Computed values

According to r2SCAN, Ge(111) with a Sc2Pt overlayer has an interfacial energy of -0.33 J m-2.
At the r2SCAN level, BAs(001) with a NiSi2 overlayer shows an interfacial energy of 1.03 J m-2.